Computed values

Within HSE06, Mg₂NbPd₃ in P4/mmm, #123 (under biaxial strain of -1% in the (100) plane) is found to have an average DOS within approximately ±0.2 eV of the Fermi level of 0.342 states/eV per atom, a strain energy E_s of 1.678 meV per atom and a half-trace of the in-plane stress tensor (compression negative) of -1.929 GPa.
Within PBEsol, Sc₂Co₃Ga in R3̄m, #166 (-1% axial strain in the [11̄00] direction) is found to have an average DOS within approximately ±0.2 eV of the Fermi level of 1.250 states/eV per atom, a strain energy E_s of 0.891 meV per atom and an applied uniaxial stress (σ > 0 for tension) of -2.007 GPa.
Within HISS, PtAg₂ in Cmcm, #63 is found to have an average DOS within approximately ±0.2 eV of the Fermi level of 0.186 states/eV per atom.
CuAgHgSnSe₂Te₂ in C2, #5 (under biaxial strain of -0.8% in the (010) plane) was studied in LDA, where its average DOS within approximately ±0.2 eV of the Fermi level equals 0.115 states/eV per atom.
Within r2SCAN+SOC, SrRhGe3 in I4mm (at 5 GPa) is found to have an average DOS within approximately ±0.2 eV of the Fermi level of 0.325 states/eV per atom.
Within LDA, NbAlCo₄ in F4̄3m, #216 is found to have an average DOS within approximately ±0.2 eV of the Fermi level of 1.228 states/eV per atom.
Within LDA (VWN), SrPdAuSi₂ in I4̄m2, #119 (-2.4% axial strain in the [110] direction) is found to have an average DOS within approximately ±0.2 eV of the Fermi level of 0.462 states/eV per atom.
Cu₃Si₂ in C2/m, #12 was studied in WC, where its average DOS within approximately ±0.2 eV of the Fermi level equals 0.258 states/eV per atom.
Ta2ZnAl in Amm2 (+1% biaxial strain in the (001) plane) was studied in r2SCAN, where its average DOS within approximately ±0.2 eV of the Fermi level equals 0.431 states/eV per atom, its average Fermi velocity equals 4.218 10⁵ m/s, its strain energy E_s equals 3.411 meV per atom and its half-trace of the in-plane stress tensor (compression negative) equals 3.309 GPa.
SrNbO₃ in R3̄c, #167 was studied in HISS, where its average DOS within approximately ±0.2 eV of the Fermi level equals 0.230 states/eV per atom.
Within r2SCAN+rVV10, Cr3Si-type Mo₃Pt is found to have an average DOS within approximately ±0.2 eV of the Fermi level of 1.024 states/eV per atom.
Within HSEsol, SrPtAl₂ in R3m, #160 is found to have an average DOS within approximately ±0.2 eV of the Fermi level of 0.440 states/eV per atom and an average Fermi velocity of 6.050 10⁵ m/s.
Within PBEsol, HfNi₅ in Cmmm, #65 (fixed HfPd₅ cell) is found to have an average DOS within approximately ±0.2 eV of the Fermi level of 1.439 states/eV per atom, a spin polarisation in the vicinity of the Fermi level of -24.15 % and a maximum atom-resolved spin moment of 0.120 μ_B.
Within rVV10, MoOBr₂I₂ in C2/m, #12 is found to have an average DOS within approximately ±0.2 eV of the Fermi level of 0.346 states/eV per atom, a Voigt–Reuss–Hill shear modulus of 16.14 GPa, an isotropic Young's modulus in the Voigt–Reuss–Hill (VRH) scheme of 41.42 GPa and a Poisson's ratio (Voigt–Reuss–Hill average) of 0.283.
SrMgAu2In2 in P-3m1 was studied in HSEsol, where its average DOS within approximately ±0.2 eV of the Fermi level equals 0.313 states/eV per atom.
MgZrZn in P4/nmm, #129 (under biaxial strain of +2.4% in the (001) plane) was studied in SCAN, where its average DOS within approximately ±0.2 eV of the Fermi level equals 0.679 states/eV per atom.